Simulation summary

AlCuOTe (P4/nmm, No. 129) was studied in PBEsol, where its formation energy equals -1.06 eV/atom. Within HSE06, NbLiTe₂ (P6₃/mmc, No. 194) is found to have a calculated smallest direct gap of 1.298 eV and a hole mass (harmonic mean over directions) of 0.718 m_e. As measured, unstrained Ta2O5 (phase not stated) has a band gap of 4.2 eV (300 K). Within HSE06, ditantalum pentoxide (Ta₂O₅) (C2/m, No. 12) (+2.4% [001] uniaxial strain) is found to have a calculated band gap of 4.75 eV. SnCdTi₆ (Pmm2, No. 25) was studied in r2SCAN, where its calculated band gap equals 0.00 eV. ZrHfPb₂O₆ (P4/mmm, No. 123) was studied in PBEsol (remark: doubtful), where its hole mass (harmonic mean over directions) equals 1.613 m_e. lead(II) titanate (PbTiO₃) (R3m, No. 160) (in the unit cell of PbHfO₃) was studied in PBEsol, where its mean distance to the nearest neighbour equals 1.972 Å and its mean distance from the Ti site to its 6 nearest neighbours equals 2.086 Å. Within PBEsol, GaIn₃Zn₂Mg₁₂ (P6̄, No. 174) (+3% biaxial strain parallel to (101̄0), zero out-of-plane strain) is found to have a density of states within about 0.4 eV of the Fermi level of 0.409 states/eV per atom, an energy relative to the unstrained cell of 11.70 meV/atom and a mean in-plane stress, positive in tension of 2.651 GPa. Within RPA@r2SCAN, half-Heusler PbNiTi is found to have a formation energy of -0.29 eV/atom.